{"formula": "ordered Cd0.25Hg0.75Te", "sg": "No. 215", "xc": "MACE-MPA-0 (machine-learned potential)", "ω_max(Γ) of the simulation cell [1/cm]": 125.0, "ΔE_mix vs. F-43m CdTe and F-43m HgTe [meV atom⁻¹]": 1.410}
{"formula": "ZnGeN2", "sg": "P3m1", "xc": "GGA-PBE", "computed energy separation between the highest filled and lowest empty states [eV]": 0.000}